| crystal | space group | case | theory | remark | result | experiment |
|---|---|---|---|---|---|---|
| an extra Sn atom in amorphous Si2N2O | - | mean over cells' lowest sites | PBEsol on r2SCAN geometries | not checked against measurements; a learned potential made the glass; the guest binds to a flaw of the glass in some cells | E(+2/0) - E_VBM 0.97 eV | - |
| ordered Ga0.75Al0.25P | No. 215 | Na_Al center, ordered alloy | r2SCAN with HSE06 band edges + a polaron self-interaction correction | may be too deep; a charge may not be stable | E(-1/-2) - E_VBM 0.92 eV; E_CBM - E(-1/-2) 1.37 eV | - |
| free-standing pentagonal PdSe2 ML with Si on one Se site | - | - | r2SCAN+rVV10 | such values missed their lab check | acceptor ionization energy (0/-1) 1.73 eV; E_CBM - E(0/-1) -0.12 eV; absolute (0/-1) transition level (vacuum level = 0) -3.89 eV | - |
| 3C-SiC | F-43m | F on C's site, net spin 1 μB at charge +2 and 0 μB at charge +1 | HISS | this method missed its lab check | E(+2/+1) - E_VBM 1.53 eV; E_CBM - E(+2/+1) 1.22 eV | - |
| rhombohedral diantimony tritelluride | - | Nb_Sb center | HSE | an unsure finite-size correction; spin-orbit coupling matters here, and is left out; less sure for a partly filled d or f shell; a charge may not be stable; this method missed its lab check | E(+2/+1) - E_VBM 0.04 eV; E_CBM - E(+2/+1) 0.43 eV; E(+1/0) - E_VBM 0.11 eV; donor ionization energy (+1/0) 0.37 eV | - |
| wurtzite GaN | P63mc | Mg on Ga's site next to a vacancy of Ga, net spin 2 μB at charge +2 and 1 μB at charge +1 | HSE | the same atoms are lower as another defect | E(+2/+1) - E_VBM 0.48 eV; E_CBM - E(+2/+1) 2.73 eV | - |
| α-beryllium monoxide | - | Li_Be-Li_Be, most favourable atomic arrangement for each defect charge | HSEsol | not checked against measurements | E(+1/0) - E_VBM 0.20 eV; d(ET − EV)/dp, +1/0 level -3 meV/GPa; pressure coefficient of EC − ε(+1/0) 53 meV/GPa | - |
| oxygen interstitial (O_i) in a-In-Ga-Zn-O with In:Ga:Zn = 1:3:6 | - | where at net charge 0 the defect is a peroxide dumbbell, its two O ends bound to Zn at 1.92/1.95/2.24 Å and 1.98/2.10 Å respectively | HSE | a learned potential made the glass; not checked against measurements, and a related check on crystals missed; one site in one model; includes a lasting rearrangement of the glass | E(0/-2) - E_VBM 1.43 eV | - |
| CuAu-ordered GaAlAs2 | P-4m2 | vanadium (V, which isn't a vacancy) on Al's site, an ordered alloy | HSE | less sure for a partly filled d or f shell; this method missed its lab check | acceptor ionization energy (0/-1) 1.44 eV; E_CBM - E(0/-1) 0.41 eV | - |
| gallium monoarsenide | - | Au_Ga center, M_tot = 2 μ_B at q = 0, M_tot = 1 μ_B at q = -1 | HISS | the spin is unsure; this method missed its lab check | acceptor ionization energy (0/-1) 0.49 eV; E_CBM - E(0/-1) 1.23 eV | GaAs (F-43m): defect level above the valence band 0.05 eV (for Au, acceptor, Hall effect), defect level above the valence band 0.397 eV (for Au, acceptor, substitutional, DLTS) |
| wurtzite cadmium monosulfide | No. 186 | Pt_i center | DD-RSH-CAM | a lower state may be missing; spin-orbit coupling matters here, and is left out; less sure for a partly filled d or f shell; a charge may not be stable; this method missed its lab check | E(+2/+1) - E_VBM 1.07 eV; E_CBM - E(+2/+1) 1.74 eV; E(+1/0) - E_VBM 1.19 eV; donor ionization energy (+1/0) 1.62 eV | - |
| ordered Hf0.5Zr0.5O2 | No. 7 | C_O-La_Zr, alloy with ordered site occupancies, energetically preferred defect structure taken separately for each charge | r²SCAN | its two charges lie on unlike sites or axes; not checked against measurements | E(+1/0) - E_VBM 2.24 eV; d(ET − EV)/dp, +1/0 level -2 meV/GPa; pressure coefficient of EC − ε(+1/0) 15 meV/GPa | - |
| hexagonal La2O3 | P-3m1 | Sc on La's site, net spin 1 μB at charge +1 and 0 μB at charge 0 | HSE | the host itself traps this carrier about as well | E(+1/0) - E_VBM 0.58 eV; donor ionization energy (+1/0) 4.66 eV | - |
| alpha-diarsenic triselenide | - | Sc_As center, Wyckoff position 4e, coordinated by 3 Se at 2.42 Å on average | HSE | less sure for a partly filled d or f shell; a charge may not be stable | E(+2/0) - E_VBM 0.27 eV; E_CBM - E(+2/0) 1.77 eV | - |
| yttrium aluminum garnet (Y3Al5O12) | - | Br_O center | DD-RSH-CAM | a lower state may be missing; the host's gap may be too wide; this method missed its lab check | E(+2/+1) - E_VBM 2.35 eV; E_CBM - E(+2/+1) 5.73 eV | - |
| cubic SrTiO3 | Pm-3m | Pt on Sr's site | G₀W₀@r2SCAN + r2SCAN relaxation energies | spin-orbit coupling matters here, and is left out; less sure for a partly filled d or f shell; the host's gap is unsure; not converged with the cell's size; not checked against measurements | E(+1/0) - E_VBM 1.23 eV | - |
| Ni_i in amorphous Nb2O5 | - | most stable site in each amorphous cell, cell-averaged | r2SCAN+rVV10 on r2SCAN geometries | not checked against measurements; a learned potential made the glass; charge or spin leaves the guest in some cells; an electronic state is unsure | E(+2/0) - E_VBM 2.82 eV | - |
| ordered In0.25Al0.75As | No. 215 | Pt_i center, ordered alloy | G₀W₀@r2SCAN + r2SCAN relaxation energies | a lower state may be missing; spin-orbit coupling matters here, and is left out; less sure for a partly filled d or f shell; a charge may not be stable; not converged with the cell's size; not checked against measurements | E(+2/+1) - E_VBM 0.09 eV; acceptor ionization energy (0/-1) 2.21 eV | - |
| CuAu-type In0.5Ga0.5As | - | Pd_Ga center, alloy with ordered site occupancies, energetically preferred defect structure taken separately for each charge | r²SCAN | the spin is unsure; not checked against measurements | acceptor ionization energy (0/-1) 0.27 eV; d(ET − EV)/dp, 0/-1 level -1 meV/GPa; pressure coefficient of EC − ε(0/-1) 97 meV/GPa | - |
| substrate-free 1L-GaSe with one adsorbed Pt atom | - | - | rev-vdW-DF2 | the same atoms are lower as another defect; such values missed their lab check | E(-1/-2) - E_VBM 2.43 eV; E_CBM - E(-1/-2) -0.57 eV; absolute (-1/-2) transition level (vacuum level = 0) -3.59 eV | - |
| FeSi-type ruthenium monosilicide | - | Pt_i center | HSE | an unsure finite-size correction; a lower state may be missing; spin-orbit coupling matters here, and is left out; less sure for a partly filled d or f shell; a charge may not be stable; this method missed its lab check | E(+1/0) - E_VBM 0.14 eV; donor ionization energy (+1/0) 0.60 eV; acceptor ionization energy (0/-1) 0.35 eV; E_CBM - E(0/-1) 0.39 eV; E(-1/-2) - E_VBM 0.47 eV; E_CBM - E(-1/-2) 0.27 eV | - |
| ordered In0.25Al0.75P | No. 215 | Cd_In center, ordered alloy | HSE | may be too deep; the host's gap may be too narrow; not checked against measurements | acceptor ionization energy (0/-1) 0.36 eV; E_CBM - E(0/-1) 2.04 eV | - |
| β-trisilicon tetranitride | - | K_Si center | DD-RSH-CAM | - | E(+1/0) - E_VBM 1.43 eV; donor ionization energy (+1/0) 5.44 eV; acceptor ionization energy (0/-1) 1.97 eV; E_CBM - E(0/-1) 4.90 eV | - |
| orthorhombic germanium(II) selenide | - | C_Se center | DD-RSH-CAM | may be too deep | E(-1/-2) - E_VBM 0.42 eV | - |